Compound; Space group; Functional; Result
InY5; Cm; r²SCAN; "mean net atomic charge of Y from Bader analysis 0.43 e; mean net atomic charge of In from Bader analysis -1.90 e"
AlGaZn3; C2/m; r²SCAN; "mean net atomic charge of Zn from Bader analysis -0.15 e; mean net atomic charge of Ga from Bader analysis -0.05 e; mean net atomic charge of Al from Bader analysis 0.51 e"
NpCl4F; I4/m; r2SCAN+rVV10; "mean net atomic charge of Np from Bader analysis 2.51 e; mean net atomic charge of Cl from Bader analysis -0.45 e; mean net atomic charge of F from Bader analysis -0.72 e"
CePbRb2Se4; P2/m; r2SCAN+rVV10; "mean net atomic charge of Rb from Bader analysis 0.79 e; mean net atomic charge of Pb from Bader analysis 0.96 e; mean net atomic charge of Ce from Bader analysis 1.86 e; mean net atomic charge of Se from Bader analysis -1.10 e"
InTi6Si; P-6m2; r²SCAN; "mean net atomic charge of Ti from Bader analysis 0.60 e; mean net atomic charge of In from Bader analysis -1.68 e; mean net atomic charge of Si from Bader analysis -1.93 e"
Cu2K2TeO6; C2/m; r2SCAN+U; "mean net atomic charge of K from Bader analysis 0.86 e; mean net atomic charge of Cu from Bader analysis 1.18 e; mean net atomic charge of Te from Bader analysis 3.35 e; mean net atomic charge of O from Bader analysis -1.24 e"
Pd2Ba6Ge; Fmmm; r2SCAN+rVV10; "mean net atomic charge of Ba from Bader analysis 0.82 e; mean net atomic charge of Pd from Bader analysis -1.56 e; mean net atomic charge of Ge from Bader analysis -1.79 e"
Ca2Ir2Ge; C2/c; r²SCAN; "mean net atomic charge of Ca from Bader analysis 1.37 e; mean net atomic charge of Ir from Bader analysis -1.37 e; mean net atomic charge of Ge from Bader analysis -0.01 e"
Fe2ZrCP; Cmcm; r²SCAN; "mean net atomic charge of Zr from Bader analysis 1.91 e; mean net atomic charge of Fe from Bader analysis 0.40 e; mean net atomic charge of C from Bader analysis -1.67 e; mean net atomic charge of P from Bader analysis -1.04 e"
Ba2NpO10P2; C2/m; r2SCAN+U; "mean net atomic charge of Ba from Bader analysis 1.71 e; mean net atomic charge of Np from Bader analysis 2.92 e; mean net atomic charge of P from Bader analysis 3.86 e; mean net atomic charge of O from Bader analysis -1.41 e"
Ru2ZrP2; I4/mmm; r²SCAN; "mean net atomic charge of Zr from Bader analysis 1.73 e; mean net atomic charge of Ru from Bader analysis -0.36 e; mean net atomic charge of P from Bader analysis -0.51 e"
CaIr4As12; Im-3; r²SCAN; "mean net atomic charge of Ca from Bader analysis 1.44 e; mean net atomic charge of Ir from Bader analysis -0.31 e; mean net atomic charge of As from Bader analysis -0.02 e"
ordered Hf0.5Ti2.5Zn2; P4/mmm; r²SCAN; "mean net atomic charge of Hf from Bader analysis -0.27 e; mean net atomic charge of Ti from Bader analysis 0.93 e; mean net atomic charge of Zn from Bader analysis -1.10 e"
Zn2Gd; Imma; r²SCAN; "mean net atomic charge of Gd from Bader analysis 1.40 e; mean net atomic charge of Zn from Bader analysis -0.70 e"
Pd3Rh; Pm-3m; r²SCAN; "mean net atomic charge of Rh from Bader analysis 0.10 e; mean net atomic charge of Pd from Bader analysis -0.03 e"
AlMnAg2Te4; I-4; r2SCAN+rVV10; "mean net atomic charge of Ag from Bader analysis 0.15 e; mean net atomic charge of Mn from Bader analysis 0.94 e; mean net atomic charge of Al from Bader analysis 1.98 e; mean net atomic charge of Te from Bader analysis -0.81 e"
Ni3TlK2F12; R-3m; r2SCAN+U; "mean net atomic charge of K from Bader analysis 0.94 e; mean net atomic charge of Tl from Bader analysis 1.93 e; mean net atomic charge of Ni from Bader analysis 1.60 e; mean net atomic charge of F from Bader analysis -0.72 e"
Sc6Sb2P; P-62m; r²SCAN; "mean net atomic charge of Sc from Bader analysis 1.20 e; mean net atomic charge of Sb from Bader analysis -2.28 e; mean net atomic charge of P from Bader analysis -2.63 e"
LaAu11Sn; C2/m; r²SCAN; "mean net atomic charge of La from Bader analysis 1.82 e; mean net atomic charge of Au from Bader analysis -0.24 e; mean net atomic charge of Sn from Bader analysis 0.85 e"
ZnPdEu2; Pmc21; r²SCAN; "mean net atomic charge of Eu from Bader analysis 1.12 e; mean net atomic charge of Pd from Bader analysis -1.48 e; mean net atomic charge of Zn from Bader analysis -0.77 e"
disilver dichromate (Ag2Cr2O7); C2/m; r²SCAN; "mean net atomic charge of Ag from Bader analysis 0.91 e; mean net atomic charge of Cr from Bader analysis 2.18 e; mean net atomic charge of O from Bader analysis -0.88 e"
CuRh2CoLa8; P2/m; r²SCAN; "mean net atomic charge of La from Bader analysis 0.97 e; mean net atomic charge of Co from Bader analysis -1.85 e; mean net atomic charge of Rh from Bader analysis -2.09 e; mean net atomic charge of Cu from Bader analysis -1.73 e"
GaZnRhNi; Pmmm; r²SCAN; "mean net atomic charge of Ni from Bader analysis -0.20 e; mean net atomic charge of Rh from Bader analysis -0.68 e; mean net atomic charge of Zn from Bader analysis 0.39 e; mean net atomic charge of Ga from Bader analysis 0.48 e"
AlMg2Ge; P21/m; r²SCAN; "mean net atomic charge of Mg from Bader analysis 1.53 e; mean net atomic charge of Al from Bader analysis -0.36 e; mean net atomic charge of Ge from Bader analysis -2.70 e"
RbLiPbBr4; P21/m; r2SCAN+rVV10; "mean net atomic charge of Rb from Bader analysis 0.86 e; mean net atomic charge of Li from Bader analysis 0.88 e; mean net atomic charge of Pb from Bader analysis 1.23 e; mean net atomic charge of Br from Bader analysis -0.74 e"
AuNi4La2Si3; P-4m2; r²SCAN; "mean net atomic charge of La from Bader analysis 1.57 e; mean net atomic charge of Ni from Bader analysis -0.46 e; mean net atomic charge of Au from Bader analysis -0.76 e; mean net atomic charge of Si from Bader analysis -0.17 e"
AuIrMg2; P4/mmm; r²SCAN; "mean net atomic charge of Mg from Bader analysis 1.62 e; mean net atomic charge of Ir from Bader analysis -1.83 e; mean net atomic charge of Au from Bader analysis -1.41 e"
GaCaBa; C2/m; r²SCAN; "mean net atomic charge of Ba from Bader analysis 0.86 e; mean net atomic charge of Ca from Bader analysis 1.06 e; mean net atomic charge of Ga from Bader analysis -1.92 e"
Cu6Ga6Sn; Immm; r²SCAN; "mean net atomic charge of Cu from Bader analysis -0.16 e; mean net atomic charge of Ga from Bader analysis 0.10 e; mean net atomic charge of Sn from Bader analysis 0.37 e"
CaNiSiN; P4/nmm; r²SCAN; "mean net atomic charge of Ca from Bader analysis 1.48 e; mean net atomic charge of Ni from Bader analysis -0.49 e; mean net atomic charge of Si from Bader analysis 1.15 e; mean net atomic charge of N from Bader analysis -2.15 e"
Mg2GeSe4; I-42m; r2SCAN+rVV10; "mean net atomic charge of Mg from Bader analysis 1.65 e; mean net atomic charge of Ge from Bader analysis 1.07 e; mean net atomic charge of Se from Bader analysis -1.09 e"
AgIrLa2; Pnma; r²SCAN; "mean net atomic charge of La from Bader analysis 1.34 e; mean net atomic charge of Ir from Bader analysis -1.75 e; mean net atomic charge of Ag from Bader analysis -0.94 e"